Computed values

rev-vdW-DF2 run on the reaction CCHCHCHC(C)CHC* → CCHC(C)CHCHCC* + H* on Ru(0001) precovered with 3.9 CO per nm², 1.02 nm² cell (remark: not checked against measurements) finished: ΔEr (each adsorbed species calculated separately) = 0.60 eV